Relaxed structures from a DFT study of interstitial Si near the interface of Si4O5N2 on Si(001)

They can include metastable forms and reference structures, such as a clean host or a free molecule. Learned potentials proposed many of the starting structures, and made any amorphous part.

A periodic cell (H6N22O54Si155, charge -1, net moment 1 μB), relaxed in r2SCAN:
237
Lattice="11.5491 0 0 0 11.5491 0 -0.5436 -0.5228 28.8671" pbc="T T T"
O 10.9 7.258 0.176
O 3.301 11.328 0.334
O 0.395 11.352 0.307
Si 9.29 3.82 0.549
Si 10.301 11.396 0.531
O 5.141 6.02 0.596
Si 4.943 11.25 0.639
Si 2.184 3.558 0.684
Si 4.565 7.53 0.666
Si 5.181 3.275 0.836
Si 9.459 7.436 1.017
Si 2.268 7.588 1.028
Si 1.844 11.354 1.131
Si 9.566 1.784 1.81
O 5.559 8.069 1.839
Si 5.474 5.231 2.039
Si 1.796 5.529 2.038
Si 9.563 9.566 1.977
Si 5.493 1.453 2.141
Si 1.841 1.826 2.25
Si 9.389 5.495 2.217
Si 5.543 9.661 2.289
Si 1.825 9.427 2.388
Si 7.595 1.728 3.257
Si 11.355 1.865 3.414
Si 7.401 5.601 3.406
Si 11.406 5.562 3.43
Si 7.626 9.655 3.39
Si 3.66 5.567 3.51
Si 11.349 9.457 3.525
Si 3.709 1.73 3.636
Si 3.701 9.575 3.742
Si 7.512 3.655 4.728
Si 7.517 7.61 4.694
Si 7.605 -0.055 4.807
Si 11.369 7.502 4.816
Si 11.374 11.457 4.781
Si 3.716 3.693 4.916
Si 11.389 3.709 4.859
Si 3.718 7.522 4.872
Si 3.662 -0.092 5.054
Si 9.422 7.544 6.135
Si 1.683 -0.096 6.243
Si 5.689 -0.099 6.207
Si 9.493 -0.09 6.189
Si 1.761 3.695 6.228
Si 5.667 3.688 6.209
Si 9.428 3.713 6.159
Si 1.756 7.548 6.181
Si 5.665 7.571 6.175
Si 5.679 5.644 7.54
Si 9.438 5.642 7.535
Si 1.737 9.497 7.52
Si 5.66 9.51 7.527
Si 9.467 9.497 7.501
Si 1.745 1.797 7.603
Si 5.662 1.787 7.583
Si 9.477 1.81 7.566
Si 1.769 5.642 7.564
Si 3.695 9.549 8.83
Si 3.712 1.781 8.892
Si 7.567 1.784 8.945
Si 3.727 5.66 8.891
Si 7.558 5.653 8.946
Si 11.38 5.654 8.909
Si -0.163 9.51 8.884
Si 7.567 9.515 8.902
Si -0.161 1.802 8.952
Si 3.722 3.7 10.229
Si -0.146 7.613 10.245
Si 3.72 7.649 10.187
Si -0.145 -0.14 10.299
Si 3.708 -0.123 10.263
Si 7.559 -0.135 10.318
Si -0.144 3.724 10.281
Si 7.555 3.71 10.279
Si 7.569 7.609 10.271
Si 1.817 3.698 11.601
Si 5.62 3.702 11.617
Si 9.478 3.687 11.618
Si 1.816 7.638 11.562
Si 5.609 7.701 11.579
Si 9.504 7.653 11.618
Si 9.493 -0.152 11.679
Si 1.808 -0.12 11.652
Si 5.601 -0.13 11.663
Si 1.882 5.682 12.838
Si 5.574 5.725 12.802
Si 9.538 5.668 12.837
Si 1.779 1.802 13.037
Si 5.618 1.791 13.032
Si 9.482 1.781 13.023
Si 1.84 9.508 13.023
Si 5.68 9.547 13.095
Si 9.428 9.517 13.1
Si 7.535 5.821 14.003
Si -0.038 5.6 14.118
Si 3.744 5.7 14.281
Si -0.106 9.517 14.35
Si -0.161 1.777 14.416
Si 3.701 1.82 14.428
Si 7.558 1.77 14.385
Si 3.74 9.454 14.467
Si 7.544 9.801 14.565
Si 7.478 3.913 15.292
Si -0.009 7.477 15.483
Si 7.534 7.65 15.482
Si -0.113 3.776 15.686
Si 3.702 3.825 15.719
Si -0.209 -0.164 15.8
Si 3.678 -0.133 15.771
Si 3.787 7.491 15.863
Si 7.574 0.411 16.387
Si 9.341 4.727 16.366
Si 9.521 7.105 16.548
Si 5.742 4.441 16.742
Si 5.857 6.796 16.902
Si 1.746 6.876 16.933
Si 1.723 0.146 17.043
H 1.763 1.642 17.129
Si 1.836 4.392 17.081
Si 5.427 -0.111 17.334
O 7.654 1.891 17.36
Si 9.624 -0.198 17.459
Si 10.666 3.17 17.998
N 9.38 4.347 18.076
O 5.226 10.028 18.219
O 6.093 3.86 18.268
N 9.568 7.307 18.295
O 1.365 7.714 18.302
O 9.655 9.947 18.303
N 5.306 1.265 18.467
Si 6.652 2.359 18.514
O 6.288 6.891 18.496
O 2.062 3.664 18.57
O 9.999 0.932 18.659
Si 9.621 5.749 19.008
Si 9.391 8.708 19.31
Si 1.773 -0.183 19.388
O 11.147 5.552 19.532
Si 4.372 9.836 19.608
O 3.403 8.534 19.654
N 3.45 -0.256 19.754
Si 1.797 8.258 19.754
Si 4.361 1.203 19.874
Si 7.118 7.022 19.88
N 7.797 8.622 19.942
N 0.967 1.355 19.974
O 7.3 2.205 19.996
Si 1.822 2.956 20.034
Si 10.789 1.193 20.096
N 1.134 9.859 20.061
N 8.441 5.905 20.216
N 3.349 2.425 20.652
O 10.368 8.819 20.672
O 7.513 -0.341 20.772
O 1.379 7.03 20.806
O 5.423 9.618 20.818
O 10.541 -0.173 20.936
Si 0.424 5.662 20.899
H 6.117 6.861 20.938
O 10.07 2.35 20.986
O 1.239 4.21 20.995
Si 7.032 9.687 21.026
Si 6.957 1.136 21.187
Si -0.16 10.026 21.167
N 5.282 1.095 21.38
Si 8.967 5.596 21.796
Si 3.804 1.551 22.141
N 10.707 5.805 22.095
H 2.866 0.429 22.191
Si 9.151 2.601 22.311
O 8.57 4.099 22.259
O 7.866 1.62 22.438
O 7.359 9.213 22.562
O 8.05 6.615 22.654
O 0.492 10.226 22.67
Si 7.205 7.798 23.336
O 5.607 7.451 23.384
O 10.043 2.409 23.632
O 3.874 2.023 23.702
H 1.227 4.7 23.768
Si 10.924 6.12 23.765
O 10.75 7.709 24.101
Si 0.958 10.821 24.14
N 0.842 5.442 24.337
O 2.452 -0.112 24.416
H 7.039 4.374 24.351
O 3.19 8.084 24.361
O -0.015 0.493 24.548
O 9.623 5.492 24.523
Si 4.675 7.514 24.704
N 7.798 7.739 24.948
Si 3.522 0.999 24.956
Si 10.465 1.621 24.965
N 7.073 4.938 25.188
N 0.836 9.449 25.153
Si 8.346 6.072 25.342
O 4.871 0.24 25.438
O 4.571 6.025 25.385
Si 10.867 8.72 25.369
O 9.753 9.883 25.464
Si 2.162 8.483 25.573
O 9.213 0.898 25.692
N 5.342 8.62 25.839
O -0.478 2.723 25.973
Si 1.329 5.527 25.989
N 7.246 10.543 26.04
Si 7.024 8.822 26.058
O 2.995 1.91 26.187
Si 5.698 5.137 26.182
O 1.794 7.053 26.249
Si 8.876 10.983 26.286
O 2.451 4.441 26.41
Si 5.905 -0.089 26.663
O 10.859 7.881 26.745
O 2.921 9.37 26.681
N 5.066 3.661 26.801
Si 3.377 3.264 27.036
N -0.024 5.223 27.018
N 8.833 6.143 26.969
Si 4.421 9.102 27.19
O 6.467 1.295 27.298
Si -0.403 3.574 27.341
O 6.262 6.028 27.43
Si 10.429 6.476 27.441
O 7.415 8.373 27.577
Si 6.052 2.745 27.935
N 5.079 10.535 27.893
O 9.192 10.948 27.877
Si 7.593 6.788 27.973
O 0.692 2.822 28.246
O 9.832 3.527 28.243
O 4.354 7.885 28.232
O 7.394 3.445 28.501
H 1.197 7.307 28.543
N 3.171 2.982 28.751

A periodic cell (H6N22O54Si155), relaxed in r2SCAN:
237
Lattice="11.5491 0 0 0 11.5491 0 -0.5436 -0.5228 28.8671" pbc="T T T"
O 10.9 7.258 0.179
O 0.395 11.35 0.308
O 3.302 11.327 0.338
Si 9.289 3.821 0.549
Si 10.301 11.401 0.524
O 5.142 6.019 0.597
Si 4.943 11.25 0.641
Si 2.179 3.554 0.68
Si 4.564 7.529 0.668
Si 5.178 3.274 0.837
Si 9.458 7.436 1.02
Si 2.267 7.585 1.027
Si 1.843 11.351 1.131
Si 9.563 1.783 1.811
O 5.554 8.066 1.847
Si 5.471 5.229 2.039
Si 1.793 5.526 2.035
Si 9.56 9.568 1.973
Si 5.49 1.453 2.144
Si 1.837 1.823 2.249
Si 9.389 5.494 2.219
Si 5.54 9.659 2.291
Si 1.822 9.423 2.387
Si 7.592 1.724 3.259
Si 11.352 1.863 3.414
Si 7.399 5.598 3.406
Si 11.405 5.56 3.43
Si 7.624 9.652 3.39
Si 3.657 5.564 3.509
Si 11.346 9.456 3.522
Si 3.705 1.728 3.635
Si 3.697 9.572 3.743
Si 7.509 3.652 4.728
Si 7.514 7.607 4.694
Si 7.599 -0.06 4.809
Si 11.366 7.501 4.815
Si 11.37 11.454 4.78
Si 3.713 3.691 4.915
Si 11.387 3.707 4.858
Si 3.714 7.519 4.872
Si 3.657 11.455 5.053
Si 9.418 7.541 6.133
Si 1.678 -0.1 6.243
Si 5.682 -0.105 6.208
Si 9.489 -0.095 6.188
Si 1.759 3.692 6.228
Si 5.663 3.684 6.207
Si 9.425 3.71 6.157
Si 1.752 7.544 6.18
Si 5.661 7.568 6.176
Si 5.674 5.639 7.539
Si 9.434 5.638 7.532
Si 1.733 9.492 7.519
Si 5.652 9.504 7.532
Si 9.463 9.493 7.5
Si 1.742 1.794 7.602
Si 5.659 1.783 7.582
Si 9.474 1.806 7.564
Si 1.765 5.638 7.563
Si 3.684 9.539 8.839
Si -0.164 1.797 8.948
Si 3.709 1.775 8.892
Si 7.564 1.78 8.942
Si 7.555 5.649 8.943
Si 11.375 5.649 8.906
Si 3.722 5.653 8.892
Si -0.166 9.506 8.882
Si 7.563 9.514 8.903
Si 3.719 3.693 10.23
Si -0.151 7.608 10.242
Si 3.71 7.636 10.197
Si -0.143 -0.144 10.296
Si 3.709 -0.128 10.264
Si 7.561 -0.135 10.319
Si -0.148 3.719 10.277
Si 7.55 3.705 10.274
Si 7.559 7.606 10.266
Si 1.809 3.683 11.601
Si 5.617 3.697 11.616
Si 9.474 3.683 11.612
Si 1.8 7.623 11.572
Si 5.604 7.697 11.582
Si 9.496 7.661 11.607
Si 9.501 -0.15 11.677
Si 1.809 -0.127 11.652
Si 5.605 -0.137 11.662
Si 5.557 5.72 12.801
Si 9.503 5.672 12.817
Si 1.862 5.656 12.854
Si 1.786 1.792 13.044
Si 5.62 1.784 13.027
Si 9.484 1.785 13.026
Si 1.847 9.5 13.019
Si 5.685 9.541 13.098
Si 9.427 9.517 13.096
Si 7.516 5.822 14.003
Si -0.087 5.627 14.11
Si 3.734 5.695 14.29
Si -0.101 9.519 14.333
Si -0.155 1.764 14.424
Si 3.712 1.807 14.43
Si 7.561 1.752 14.381
Si 3.746 9.453 14.467
Si 7.552 9.798 14.569
Si 7.483 3.9 15.274
Si 0.01 7.491 15.486
Si 7.542 7.647 15.492
Si -0.049 3.802 15.662
Si 3.742 3.811 15.717
Si -0.199 -0.181 15.802
Si 3.687 -0.14 15.776
Si 3.803 7.494 15.863
Si 9.33 4.757 16.339
Si 7.582 0.397 16.387
Si 9.55 7.137 16.554
Si 5.769 4.444 16.75
Si 5.865 6.799 16.916
Si 1.768 6.891 16.935
Si 1.731 0.141 17.043
H 1.761 1.639 17.123
Si 1.893 4.403 17.08
Si 5.434 -0.117 17.338
O 7.674 1.889 17.354
Si 9.631 -0.205 17.46
Si 10.649 3.302 17.988
N 9.341 4.4 18.064
O 5.226 10.025 18.222
O 6.115 3.857 18.269
N 9.585 7.318 18.301
O 1.359 7.722 18.296
O 9.656 9.947 18.311
N 5.315 1.264 18.463
Si 6.667 2.35 18.512
O 6.286 6.889 18.508
O 10.039 0.934 18.636
O 1.99 3.67 18.575
Si 9.608 5.779 19.031
Si 9.387 8.717 19.326
Si 1.772 -0.179 19.387
O 11.134 5.488 19.533
Si 4.369 9.838 19.612
O 3.396 8.537 19.651
N 3.449 -0.251 19.75
Si 1.791 8.263 19.751
Si 4.37 1.204 19.872
Si 7.105 7.029 19.899
N 7.792 8.625 19.946
N 0.953 1.369 19.966
O 7.317 2.198 19.989
Si 10.783 1.164 20.1
Si 1.83 2.953 20.053
N 1.127 9.864 20.059
N 8.436 5.918 20.23
N 3.359 2.429 20.645
O 10.37 8.815 20.68
O 7.514 -0.344 20.765
O 1.363 7.024 20.785
O 5.418 9.621 20.821
O 10.527 -0.185 20.946
O 10.074 2.361 20.942
Si 0.418 5.654 20.907
O 1.236 4.202 21.004
H 6.102 6.868 20.952
Si 7.028 9.689 21.036
Si 6.968 1.135 21.185
Si -0.158 10.02 21.182
N 5.292 1.103 21.374
Si 8.966 5.603 21.813
Si 3.816 1.554 22.145
N 10.706 5.813 22.095
H 2.872 0.437 22.181
O 8.579 4.096 22.242
Si 9.17 2.603 22.292
O 7.891 1.615 22.424
O 7.36 9.216 22.567
O 8.04 6.621 22.654
O 0.503 10.229 22.671
Si 7.201 7.804 23.348
O 5.605 7.459 23.387
O 10.078 2.405 23.599
O 3.885 2.024 23.701
H 1.185 4.66 23.794
Si 10.926 6.126 23.772
O 10.756 7.714 24.103
Si 0.967 10.823 24.148
N 0.842 5.443 24.337
O 2.462 -0.11 24.408
H 7.037 4.37 24.358
O 3.191 8.088 24.364
O -0.006 0.497 24.546
O 9.615 5.496 24.511
Si 4.674 7.517 24.711
Si 3.528 1 24.96
Si 10.471 1.626 24.952
N 7.801 7.743 24.954
N 7.072 4.941 25.191
N 0.839 9.453 25.157
Si 8.345 6.072 25.347
O 4.877 0.242 25.441
O 4.57 6.027 25.387
Si 10.869 8.725 25.375
O 9.756 9.889 25.461
Si 2.164 8.485 25.578
O 9.21 0.903 25.663
N 5.345 8.622 25.844
O -0.484 2.732 25.961
Si 1.328 5.528 25.992
N 7.248 10.546 26.042
Si 7.026 8.825 26.066
O 2.994 1.913 26.184
Si 5.696 5.139 26.186
O 1.79 7.054 26.247
Si 8.878 10.992 26.278
O 2.45 4.441 26.409
Si 5.908 -0.086 26.669
O 10.857 7.883 26.748
O 2.923 9.37 26.686
N 5.065 3.662 26.804
Si 3.376 3.265 27.037
N -0.025 5.223 27.02
N 8.834 6.143 26.971
Si 4.424 9.104 27.196
O 6.47 1.298 27.301
Si -0.407 3.574 27.338
O 6.262 6.031 27.431
Si 10.43 6.477 27.445
O 7.42 8.375 27.583
Si 6.051 2.747 27.938
N 5.081 10.538 27.897
O 9.201 10.971 27.868
Si 7.594 6.788 27.976
O 0.69 2.818 28.239
O 9.829 3.519 28.24
O 4.358 7.887 28.238
O 7.39 3.451 28.509
H 1.196 7.305 28.542
N 3.168 2.98 28.751

A periodic cell (H6N22O54Si155), relaxed in r2SCAN:
237
Lattice="11.5491 0 0 0 11.5491 0 -0.5436 -0.5228 28.8671" pbc="T T T"
O 10.903 7.273 0.174
O 3.295 11.326 0.327
O 0.385 11.352 0.298
Si 10.29 11.424 0.496
Si 9.289 3.839 0.572
O 5.143 6.014 0.599
Si 4.934 11.238 0.642
Si 2.186 3.555 0.661
Si 4.559 7.522 0.662
Si 5.191 3.277 0.836
Si 9.456 7.439 1.008
Si 2.256 7.583 1.01
Si 1.834 11.351 1.118
Si 9.544 1.788 1.812
O 5.526 8.059 1.86
Si 9.533 9.579 1.948
Si 5.458 5.228 2.046
Si 1.769 5.523 2.017
Si 5.471 1.449 2.142
Si 1.819 1.826 2.232
Si 9.358 5.51 2.232
Si 5.509 9.652 2.3
Si 1.798 9.42 2.371
Si 7.567 1.723 3.262
Si 11.333 1.864 3.41
Si 7.372 5.604 3.42
Si 11.382 5.559 3.426
Si 7.599 9.652 3.382
Si 3.623 5.555 3.498
Si 11.316 9.459 3.504
Si 3.676 1.726 3.627
Si 3.659 9.565 3.741
Si 7.473 3.65 4.734
Si 7.474 7.612 4.697
Si 7.561 -0.064 4.81
Si 11.326 7.502 4.803
Si 11.336 11.452 4.775
Si 3.671 3.687 4.912
Si 11.353 3.707 4.859
Si 3.663 7.506 4.86
Si 3.611 11.452 5.044
Si 9.379 7.539 6.128
Si 1.638 -0.105 6.245
Si 9.451 -0.099 6.186
Si 1.719 3.688 6.235
Si 5.615 3.676 6.209
Si 9.387 3.708 6.163
Si 1.705 7.537 6.176
Si 5.605 7.553 6.161
Si 5.63 11.434 6.202
Si 5.615 5.634 7.539
Si 9.385 5.641 7.537
Si 1.675 9.482 7.517
Si 5.571 9.482 7.511
Si 9.41 9.486 7.498
Si 1.694 1.786 7.608
Si 5.596 1.769 7.581
Si 9.424 1.8 7.566
Si 1.713 5.637 7.571
Si 3.617 9.512 8.844
Si 3.653 1.761 8.912
Si 7.502 1.768 8.934
Si 3.667 5.648 8.905
Si 7.493 5.646 8.941
Si 11.322 5.647 8.917
Si 7.478 9.49 8.863
Si 11.327 9.494 8.886
Si 11.334 1.789 8.952
Si 3.658 3.689 10.246
Si 3.634 7.623 10.229
Si 3.623 -0.162 10.27
Si 7.452 -0.176 10.275
Si 11.334 -0.157 10.296
Si 7.48 3.697 10.263
Si 11.341 3.711 10.28
Si 7.479 7.611 10.259
Si 11.345 7.605 10.262
Si 9.377 -0.209 11.612
Si 1.742 3.68 11.614
Si 5.561 3.718 11.628
Si 9.4 3.652 11.593
Si 1.732 7.594 11.632
Si 9.414 7.63 11.592
Si 5.539 7.703 11.604
Si 1.728 -0.159 11.671
Si 5.519 -0.132 11.661
Si 9.448 5.645 12.793
Si 5.512 5.74 12.84
Si 9.318 1.701 12.938
Si 1.776 5.623 12.924
Si 1.69 1.774 13.033
Si 5.496 1.795 13.02
Si 1.779 9.485 13.08
Si 9.425 9.487 13.077
Si 5.586 9.565 13.123
Si 7.5 5.812 14.02
Si -0.215 5.487 14.142
Si 11.223 1.577 14.265
Si 3.682 5.745 14.321
Si 7.423 1.749 14.37
Si 3.597 1.899 14.448
Si -0.164 9.383 14.417
Si 3.679 9.541 14.543
Si 7.537 9.636 14.524
Si 7.193 3.904 15.24
Si 10.927 3.54 15.415
Si -0.076 7.31 15.554
Si 7.558 7.553 15.598
Si -0.246 -0.244 15.802
Si 3.676 0.008 15.843
Si 3.598 3.9 15.772
Si 3.765 7.556 15.88
Si 7.581 0.01 16.053
Si 8.939 3.86 16.646
Si 5.6 4.476 16.809
Si 9.524 7.043 16.777
Si 5.8 6.822 16.948
Si 1.663 0.254 17.046
Si 1.769 6.943 16.994
H 1.408 1.825 17.1
Si 5.546 -0.001 17.323
Si 2.058 4.531 17.433
N 9.344 5.366 17.397
Si 9.631 -0.06 17.492
Si 0.212 3.206 17.488
O 8.289 2.706 17.697
O 1.37 7.976 18.223
O 5.351 10.123 18.183
O 6.082 3.961 18.333
N 9.787 7.58 18.422
O 9.426 10.15 18.381
N 5.655 1.357 18.467
O 6.301 6.977 18.508
O 10.206 1.005 18.618
Si 6.922 2.592 18.593
O 2.703 3.928 18.863
Si 9.714 5.951 18.949
Si 1.89 0.01 19.404
Si 9.402 8.904 19.408
O 11.161 5.453 19.489
N 3.6 -0.086 19.629
O 3.435 8.683 19.587
Si 4.454 9.948 19.552
Si 1.819 8.431 19.705
Si 4.604 1.314 19.878
Si 7.151 7.025 19.891
Si 10.946 1.401 20.034
N 1.148 1.575 19.964
N 7.833 8.614 20.034
O 7.472 2.294 20.081
N 8.492 5.874 20.122
N 1.223 10.052 20.079
Si 2.114 3.115 20.164
O 1.358 7.143 20.673
O 10.391 9.101 20.733
O 7.661 -0.346 20.774
N 3.576 2.454 20.783
Si 0.465 5.731 20.846
O 5.463 9.71 20.79
O 10.215 2.579 20.885
H 6.15 6.792 20.932
O 10.72 0.101 20.982
O 1.364 4.339 21.036
Si 7.064 9.723 21.064
Si 7.159 1.144 21.21
Si -0.074 10.247 21.197
N 5.49 1.084 21.387
Si 9.021 5.635 21.737
N 10.754 5.886 22.042
H 3.139 0.31 22.196
Si 4.015 1.485 22.186
O 8.642 4.149 22.248
Si 9.322 2.686 22.258
O 8.11 1.614 22.425
O 8.096 6.687 22.553
O 7.333 9.265 22.609
O 0.556 10.337 22.701
Si 7.233 7.81 23.323
O 5.642 7.433 23.374
O 10.236 2.47 23.563
O 4.014 1.989 23.73
H 1.248 4.724 23.745
Si 10.958 6.163 23.734
O 10.795 7.744 24.092
Si 1.005 10.873 24.191
H 7.071 4.373 24.335
N 0.859 5.46 24.32
O 2.505 -0.082 24.424
O 3.226 8.089 24.354
O 9.645 5.528 24.466
O 0.047 0.538 24.64
Si 4.708 7.508 24.697
Si 10.492 1.668 24.94
N 7.837 7.739 24.926
Si 3.583 1 24.984
N 7.105 4.941 25.171
N 0.876 9.473 25.162
Si 8.381 6.074 25.325
O 4.598 6.018 25.372
Si 10.902 8.749 25.366
O 9.789 9.913 25.445
O 4.902 0.214 25.482
O 9.195 0.924 25.57
Si 2.199 8.493 25.567
N 5.382 8.607 25.837
O 10.994 2.772 25.995
Si 1.347 5.54 25.975
Si 7.064 8.822 26.044
N 7.275 10.544 26.039
O 3.026 1.927 26.185
Si 5.728 5.133 26.168
O 1.813 7.066 26.235
Si 8.899 11.025 26.237
O 2.473 4.455 26.396
Si 5.941 -0.104 26.697
O 10.872 7.906 26.741
O 2.966 9.368 26.678
N 5.092 3.662 26.8
Si 3.398 3.281 27.033
N 0.002 5.247 27.017
N 8.864 6.139 26.951
Si 4.461 9.085 27.191
O 6.489 1.286 27.327
Si -0.398 3.608 27.359
O 6.286 6.024 27.417
Si 10.452 6.498 27.437
O 7.46 8.369 27.56
O 9.226 -0.503 27.829
Si 6.074 2.747 27.937
N 5.113 10.512 27.918
Si 7.619 6.781 27.952
O 0.724 2.821 28.202
O 4.38 7.868 28.233
O 9.892 3.592 28.34
O 7.429 3.449 28.473
H 1.195 7.309 28.523
N 3.185 2.994 28.749

A periodic cell (H6N22O54Si155, charge +1, net moment 1 μB), relaxed in r2SCAN:
237
Lattice="11.5491 0 0 0 11.5491 0 -0.5436 -0.5228 28.8671" pbc="T T T"
O 10.911 7.265 0.18
O 3.306 11.332 0.329
O 0.397 11.358 0.306
Si 10.303 11.414 0.509
Si 9.296 3.832 0.574
O 5.153 6.014 0.606
Si 4.944 11.235 0.644
Si 2.201 3.559 0.683
Si 4.568 7.521 0.668
Si 5.204 3.276 0.846
Si 9.464 7.436 1.013
Si 2.266 7.589 1.01
Si 1.847 11.357 1.123
Si 9.556 1.787 1.814
O 5.532 8.06 1.868
Si 1.784 5.534 2.025
Si 9.547 9.576 1.955
Si 5.484 1.447 2.147
Si 5.473 5.232 2.051
Si 1.834 1.829 2.244
Si 9.373 5.508 2.234
Si 5.52 9.655 2.303
Si 1.813 9.425 2.373
Si 7.58 1.731 3.261
Si 11.346 1.873 3.41
Si 7.387 5.613 3.418
Si 11.397 5.569 3.426
Si 7.611 9.661 3.381
Si 3.639 5.569 3.503
Si 11.332 9.466 3.506
Si 3.693 1.736 3.633
Si 3.672 9.576 3.744
Si 7.487 3.662 4.73
Si 7.491 7.624 4.693
Si 7.575 -0.053 4.806
Si 11.354 -0.086 4.769
Si 11.345 7.511 4.803
Si 3.684 3.701 4.911
Si 11.369 3.718 4.856
Si 3.683 7.522 4.867
Si 3.624 -0.086 5.047
Si 9.396 7.554 6.121
Si 1.651 -0.089 6.244
Si 5.646 -0.094 6.196
Si 9.469 -0.081 6.174
Si 1.734 3.704 6.232
Si 5.63 3.697 6.201
Si 9.403 3.725 6.153
Si 1.722 7.552 6.177
Si 5.629 7.576 6.162
Si 5.633 5.654 7.532
Si 9.402 5.657 7.527
Si 1.693 9.5 7.515
Si 5.597 9.511 7.51
Si 9.432 9.507 7.481
Si 1.709 1.805 7.604
Si 5.607 1.795 7.569
Si 9.443 1.819 7.551
Si 1.73 5.653 7.569
Si 3.641 9.532 8.835
Si 3.669 1.784 8.903
Si 7.518 1.798 8.909
Si 11.347 1.812 8.942
Si 3.687 5.669 8.899
Si 7.513 5.67 8.93
Si 11.335 5.668 8.91
Si 7.514 9.536 8.853
Si 11.339 9.52 8.875
Si 3.678 3.712 10.239
Si 7.501 3.717 10.246
Si 3.652 7.645 10.221
Si 7.495 7.649 10.224
Si 11.354 7.631 10.246
Si 3.652 -0.14 10.254
Si 7.489 -0.121 10.267
Si 11.35 -0.13 10.285
Si -0.194 3.733 10.272
Si 1.751 -0.142 11.64
Si 5.556 -0.122 11.637
Si 9.408 -0.119 11.623
Si 1.758 3.707 11.601
Si 5.589 3.723 11.614
Si 9.414 3.687 11.589
Si 1.739 7.629 11.611
Si 5.571 7.731 11.579
Si 9.416 7.694 11.565
Si 9.403 5.701 12.742
Si 5.557 5.76 12.792
Si 1.776 5.658 12.898
Si 1.739 1.787 12.994
Si 5.556 1.789 13.001
Si 9.382 1.782 13.003
Si 9.39 9.56 13.038
Si 1.78 9.517 13.061
Si 5.6 9.581 13.107
Si 7.504 5.812 14.04
Si -0.252 5.598 14.089
Si 3.727 5.758 14.245
Si -0.21 1.69 14.323
Si -0.209 9.523 14.34
Si 7.459 1.738 14.393
Si 3.646 1.851 14.393
Si 3.688 9.552 14.517
Si 7.533 9.64 14.53
Si 7.269 3.886 15.27
Si 11.093 3.686 15.479
Si -0.212 7.485 15.458
Si 3.636 3.863 15.649
Si 7.527 7.556 15.62
Si -0.235 -0.179 15.814
Si 3.688 -0.008 15.847
Si 3.764 7.555 15.831
Si 7.589 -0.011 16.082
Si 1.572 4.714 16.345
Si 9.022 3.851 16.718
Si 5.594 4.455 16.824
Si 1.653 7.083 16.772
Si 9.491 7.057 16.806
Si 5.769 6.805 16.967
Si 1.687 0.166 17.087
H 1.458 1.725 17.149
Si 5.545 -0.033 17.337
N 9.361 5.379 17.415
Si 9.649 -0.081 17.523
O 8.3 2.73 17.754
Si 0.726 3.224 17.987
O 1.377 7.765 18.235
O 5.333 10.082 18.177
O 6.044 3.917 18.344
N 9.842 7.558 18.442
O 9.508 10.127 18.427
N 5.64 1.314 18.498
O 6.299 6.936 18.518
O 10.215 1.008 18.637
Si 6.91 2.563 18.624
O 2.141 3.453 18.834
Si 9.759 5.93 18.971
Si 9.429 8.861 19.438
Si 1.865 -0.133 19.46
O -0.363 5.346 19.51
Si 4.446 9.871 19.549
O 3.429 8.601 19.55
N 3.58 -0.171 19.665
Si 1.825 8.287 19.701
Si 4.578 1.236 19.907
Si 7.167 6.992 19.895
N 7.839 8.589 20.012
Si 10.871 1.231 20.128
N 1.07 1.349 20.138
O 7.457 2.263 20.109
N 8.518 5.851 20.125
N 1.2 9.901 20.087
Si 1.991 2.884 20.36
O 1.392 7.012 20.692
N 3.539 2.369 20.829
O 10.402 8.94 20.785
O 5.461 9.636 20.779
O 7.641 11.17 20.764
Si 0.471 5.624 20.893
H 6.169 6.755 20.937
O 10.585 -0.105 20.983
O 10.194 2.447 20.955
Si 7.063 9.682 21.058
Si 7.147 1.102 21.231
O 1.333 4.206 21.154
Si -0.086 10.111 21.232
N 5.481 1.036 21.402
Si 9.019 5.597 21.752
N 10.751 5.83 22.06
H 3.175 0.225 22.249
Si 4.027 1.415 22.234
O 8.624 4.106 22.237
Si 9.286 2.639 22.309
O 8.073 1.567 22.464
O 8.093 6.653 22.555
O 7.343 9.228 22.598
O 0.587 10.304 22.701
Si 7.235 7.78 23.33
O 5.642 7.413 23.377
O 10.198 2.462 23.614
O 4.012 1.959 23.757
H 1.211 4.66 23.784
Si 10.958 6.133 23.752
O 10.798 7.72 24.088
Si 1.008 10.847 24.205
H 7.067 4.35 24.349
N 0.863 5.438 24.33
O 3.228 8.074 24.358
O 2.5 -0.099 24.453
O 9.639 5.501 24.472
O 0.035 0.513 24.614
Si 4.709 7.492 24.703
N 7.841 7.718 24.93
Si 3.582 0.976 25.02
Si 10.498 1.644 24.973
N 7.103 4.923 25.18
N 0.875 9.449 25.169
Si 8.379 6.052 25.338
O 4.599 6.003 25.379
Si 10.901 8.723 25.369
O 9.791 9.891 25.447
O 4.907 0.192 25.495
O 9.208 0.904 25.613
Si 2.203 8.475 25.575
N 5.386 8.594 25.838
O 11.036 2.74 26.014
Si 1.353 5.522 25.987
Si 7.067 8.805 26.047
N 7.281 10.527 26.043
O 3.028 1.905 26.216
Si 5.727 5.12 26.178
O 1.819 7.047 26.241
Si 8.905 10.996 26.255
O 2.477 4.435 26.403
Si 5.953 -0.118 26.707
O 10.875 7.88 26.74
O 2.969 9.356 26.682
N 5.095 3.647 26.808
N 0.008 5.228 27.029
N 8.867 6.119 26.961
Si 3.404 3.269 27.05
Si 4.467 9.076 27.194
O 6.499 1.274 27.334
Si -0.383 3.589 27.375
O 6.289 6.013 27.424
Si 10.455 6.477 27.445
O 7.466 8.354 27.562
O 9.229 11.005 27.846
Si 6.082 2.736 27.943
N 5.121 10.501 27.924
Si 7.622 6.768 27.961
O 0.732 2.813 28.232
O 4.391 7.861 28.236
O 9.893 3.574 28.335
O 7.433 3.443 28.481
H 1.2 7.318 28.526
N 3.196 2.994 28.766
